Formula	System	Functional	Remark	Result
Ga in place of one Si atom 1.9 Å below the Si-terminated TaSi2(10-12) surface	-	BEEF-vdW on rescaled rev-vdW-DF2 geometries	the same calculation in rev-vdW-DF2 missed its lab check on pure metals	energy change on replacing one silicon atom with gallium drawn from gaseous GaH₃ less 3/2 H₂, the removed atom going to solid silicon -0.52 eV; segregation energy relative to the equivalent site 4.2 Å below the surface (negative if this site is favored) 0.23 eV
Zr in place of one Co atom 0.7 Å below the Si-terminated CoSi2(111) surface	-	rev-vdW-DF2	this method missed its lab check on pure metals; the thin clean slab is slightly more stable with its upper planes slid	reaction energy for substituting Zr for Co, consuming solid Zr and forming ferromagnetic solid Co 0.77 eV
Ge in place of one Cu atom in the top plane of the Cu(111) surface	-	RPBE on rescaled rev-vdW-DF2 geometries	the same calculation in rev-vdW-DF2 missed its lab check on pure metals	substitution energy E_sub (Ge on the Cu site, elemental solid reference states) -0.55 eV; segregation energy relative to the equivalent site 4.1 Å below the surface (negative if this site is favored) -0.57 eV
one W-for-Sc substitution 2.6 Å deep in ScSi(010) with Sc termination	axes c < a < b	r2SCAN+rVV10 on rescaled rev-vdW-DF2 geometries	the same calculation in rev-vdW-DF2 missed its lab check on pure metals; run without spin, though it may be magnetic	substitution energy E_sub (W on the Sc site, elemental solid reference states) 2.43 eV
single As_Si defect 4.4 Å beneath the Si-terminated (111) surface of C54-TiSi₂	c > b > a cell setting	BEEF-vdW on rescaled rev-vdW-DF2 geometries	the same calculation in rev-vdW-DF2 missed its lab check on pure metals; the clean surface is partly reconstructed	energy change on replacing one silicon atom with arsenic drawn from gaseous AsH₃ less 3/2 H₂, the removed atom going to solid silicon -0.48 eV
Hf substituting for one Mo atom 4.0 Å beneath the stepped Mo(321) surface	-	BEEF-vdW on rescaled rev-vdW-DF2 geometries	the same calculation in rev-vdW-DF2 missed its lab check on pure metals	substitution energy E_sub (Hf on the Mo site, elemental solid reference states) -0.42 eV
Ru(10-10) with one Ru atom 3.0 Å below the surface replaced by Ge	-	RPBE on rescaled rev-vdW-DF2 geometries	the same calculation in rev-vdW-DF2 missed its lab check on pure metals	substitution energy E_sub (Ge on the Ru site, elemental solid reference states) 0.46 eV; segregation energy relative to the equivalent site 4.6 Å below the surface (negative if this site is favored) 0.16 eV
S in place of one Ir atom 2.2 Å below the Ir(111) surface	-	rev-vdW-DF2	this method missed its lab check on pure metals	substitution energy of S for Ir (S referenced to gas-phase H₂S minus H₂, Ir to solid Ir) 1.72 eV; segregation energy relative to the equivalent site 4.4 Å below the surface (negative if this site is favored) -0.59 eV
one Ni-for-Si substitution 1.5 Å deep in IrSi(011) with Si termination	axis convention b < a < c	rev-vdW-DF2	this method missed its lab check on pure metals	ΔE_subst with ferromagnetic Ni(s) as source and Si(s) as sink 2.32 eV; segregation energy relative to the equivalent site 4.5 Å below the surface (negative if this site is favored) -0.35 eV
B replacing one Si atom in the outermost atomic layer of the Si-terminated (112) surface of tetragonal MoSi₂	B does not stay on-site when relaxed	rev-vdW-DF2	this method missed its lab check on pure metals	energy change on replacing one silicon atom with boron drawn from gaseous BH₃ less 3/2 H₂, the removed atom going to solid silicon -0.46 eV; segregation energy relative to the equivalent site 4.4 Å below the surface (negative if this site is favored) -1.16 eV
W in place of one Al atom 5.3 Å below the Al-terminated Al3Ta(110) surface	-	r2SCAN+rVV10 on rescaled rev-vdW-DF2 geometries	the same calculation in rev-vdW-DF2 missed its lab check on pure metals	substitution energy E_sub (W on the Al site, elemental solid reference states) 2.04 eV
substitutional B at the Ni site 0.3 Å below the Ni/Si-terminated NiSi(111) surface	axis convention b < a < c	RPBE on rescaled rev-vdW-DF2 geometries	the same calculation in rev-vdW-DF2 missed its lab check on pure metals	E_f(B_Ni) vs. BH₃(g) − 3/2 H₂(g) and FM solid Ni 1.20 eV; segregation energy relative to the equivalent site 4.0 Å below the surface (negative if this site is favored) -0.50 eV
N in place of one Si atom 1.9 Å below the Si-terminated NbSi2(10-12) surface	N relaxes off the site	RPBE on rescaled rev-vdW-DF2 geometries	the same calculation in rev-vdW-DF2 missed its lab check on pure metals	energy change on replacing one silicon atom with nitrogen drawn from gaseous NH₃ less 3/2 H₂, the removed atom going to solid silicon 2.44 eV; segregation energy relative to the equivalent site 4.1 Å below the surface (negative if this site is favored) -1.02 eV
Ag_Cu in CuAl₂(001) (θ phase, Al-terminated, site depth 3.5 Å)	-	r2SCAN+rVV10 on rescaled rev-vdW-DF2 geometries	the same calculation in rev-vdW-DF2 missed its lab check on pure metals	substitution energy E_sub (Ag on the Cu site, elemental solid reference states) 0.97 eV
single Hf_Si defect 4.4 Å beneath the Si-terminated t-WSi₂(112) surface	-	BEEF-vdW on rescaled rev-vdW-DF2 geometries	the same calculation in rev-vdW-DF2 missed its lab check on pure metals	substitution energy E_sub (Hf on the Si site, elemental solid reference states) 1.31 eV
Pt(111) with one Pt atom 2.3 Å below the surface replaced by Si	-	rev-vdW-DF2	this method missed its lab check on pure metals	substitution energy E_sub (Si on the Pt site, elemental solid reference states) -1.49 eV; segregation energy relative to the equivalent site 4.6 Å below the surface (negative if this site is favored) -0.16 eV
Nb(110) with one Nb atom 4.6 Å below the surface replaced by Ti	-	BEEF-vdW on rescaled rev-vdW-DF2 geometries	the same calculation in rev-vdW-DF2 missed its lab check on pure metals	substitution energy E_sub (Ti on the Nb site, elemental solid reference states) 0.08 eV
N in place of one Al atom 5.8 Å below the Al-terminated RuAl(100) surface	N relaxes off the site	rev-vdW-DF2	this method missed its lab check on pure metals	energy change on replacing one aluminum atom with nitrogen drawn from gaseous NH₃ less 3/2 H₂, the removed atom going to solid aluminum 4.55 eV
Rh(111) with one Rh atom 2.2 Å below the surface replaced by Si	-	BEEF-vdW on rescaled rev-vdW-DF2 geometries	the same calculation in rev-vdW-DF2 missed its lab check on pure metals	substitution energy E_sub (Si on the Rh site, elemental solid reference states) -1.53 eV; segregation energy relative to the equivalent site 4.3 Å below the surface (negative if this site is favored) -0.37 eV
Mg substituting for one Ni atom at a depth of 0.2 Å in Al/Ni-terminated NiAl(110)	Mg does not stay on-site when relaxed	rev-vdW-DF2	this method missed its lab check on pure metals	reaction energy for substituting Mg for Ni, consuming solid Mg and forming ferromagnetic solid Ni 0.34 eV; segregation energy relative to the equivalent site 4.2 Å below the surface (negative if this site is favored) -1.75 eV
Cl_Ti defect 1.3 Å beneath the Al-terminated (110) surface of Al₃Ti	Cl does not stay on-site when relaxed	BEEF-vdW on rescaled rev-vdW-DF2 geometries	the same calculation in rev-vdW-DF2 missed its lab check on pure metals; metastable, as the impurity lies lower away from the site	incorporation energy of Cl in place of Ti (Cl supplied by gaseous HCl minus ½ H₂, displaced atom going to crystalline Ti) 1.69 eV; segregation energy relative to the equivalent site 4.0 Å below the surface (negative if this site is favored) -1.62 eV
substitutional B at the Al site 2.5 Å below the Al/Sc-terminated Al₃Sc(111) surface	-	RPBE on rescaled rev-vdW-DF2 geometries	the same calculation in rev-vdW-DF2 missed its lab check on pure metals	energy change on replacing one aluminum atom with boron drawn from gaseous BH₃ less 3/2 H₂, the removed atom going to solid aluminum 1.13 eV; segregation energy relative to the equivalent site 4.9 Å below the surface (negative if this site is favored) -0.13 eV
Ag replacing one Ni atom in the topmost atomic layer of the Ni-terminated (100) surface of δ-Ni₂Si	axis convention b < a < c	rev-vdW-DF2	this method missed its lab check on pure metals; the clean slab may be magnetic	reaction energy for substituting Ag for Ni, consuming solid Ag and forming ferromagnetic solid Ni 0.34 eV
Pd(100) with one Pd atom 1.9 Å below the surface replaced by Sb	-	rev-vdW-DF2	this method missed its lab check on pure metals	energy change on replacing one palladium atom with antimony drawn from gaseous SbH₃ less 3/2 H₂, the removed atom going to solid palladium -3.54 eV; segregation energy relative to the equivalent site 3.9 Å below the surface (negative if this site is favored) -0.07 eV
Cl in place of one Si atom in the top plane of the Ru/Si-terminated CsCl-type RuSi(110) surface	Cl does not stay on-site when relaxed	RPBE on rescaled rev-vdW-DF2 geometries	the same calculation in rev-vdW-DF2 missed its lab check on pure metals	incorporation energy of Cl in place of Si (Cl supplied by gaseous HCl minus ½ H₂, displaced atom going to crystalline Si) 0.94 eV; segregation energy relative to the equivalent site 4.2 Å below the surface (negative if this site is favored) -4.48 eV
one Ni-for-Si substitution 3.0 Å deep in NiSi₂(111) with Si termination	-	r2SCAN+rVV10 on rescaled rev-vdW-DF2 geometries	the same calculation in rev-vdW-DF2 missed its lab check on pure metals	ΔE_subst with ferromagnetic Ni(s) as source and Si(s) as sink -0.12 eV; segregation energy relative to the equivalent site 4.6 Å below the surface (negative if this site is favored) 0.22 eV
Ru in place of one Ni atom in the top plane of the ferromagnetic Ni(100) surface	-	BEEF-vdW on rescaled rev-vdW-DF2 geometries	the same calculation in rev-vdW-DF2 missed its lab check on pure metals	reaction energy for substituting Ru for Ni, consuming solid Ru and forming ferromagnetic solid Ni 0.64 eV; segregation energy relative to the equivalent site 5.2 Å below the surface (negative if this site is favored) 0.20 eV
one Al dopant at a first-layer Ta lattice site of the Ta(110) slab	-	BEEF-vdW on rescaled rev-vdW-DF2 geometries	the same calculation in rev-vdW-DF2 missed its lab check on pure metals	substitution energy E_sub (Al on the Ta site, elemental solid reference states) -0.84 eV; segregation energy relative to the equivalent site 4.6 Å below the surface (negative if this site is favored) -0.51 eV
Hf substituting for one Si atom at a depth of 0.6 Å in Co/Si-terminated CoSi(100)	-	RPBE on rescaled rev-vdW-DF2 geometries	the same calculation in rev-vdW-DF2 missed its lab check on pure metals; the clean slab may be magnetic	substitution energy E_sub (Hf on the Si site, elemental solid reference states) 0.31 eV
Al(111) with one Al atom 4.7 Å below the surface replaced by B	B does not stay on-site when relaxed	r2SCAN+rVV10 on rescaled rev-vdW-DF2 geometries	the same calculation in rev-vdW-DF2 missed its lab check on pure metals	energy change on replacing one aluminum atom with boron drawn from gaseous BH₃ less 3/2 H₂, the removed atom going to solid aluminum 1.04 eV
one Mo-for-Si substitution 1.9 Å deep in PtSi(011) with Si termination	axis convention b < a < c	r2SCAN+rVV10 on rescaled rev-vdW-DF2 geometries	the same calculation in rev-vdW-DF2 missed its lab check on pure metals	substitution energy E_sub (Mo on the Si site, elemental solid reference states) 2.70 eV; segregation energy relative to the equivalent site 5.1 Å below the surface (negative if this site is favored) -0.63 eV
F in place of one N atom 2.4 Å below the N-terminated ε-TaN(10-11) surface	-	rev-vdW-DF2	this method missed its lab check on pure metals; magnetic, but relaxed without spin; metastable, as the impurity lies over 1 eV lower away from the site	substitution energy (F taken from gaseous HF minus ½ H2, N returned to gaseous NH3 minus 3/2 H2) 3.36 eV; segregation energy relative to the equivalent site 4.8 Å below the surface (negative if this site is favored) -0.33 eV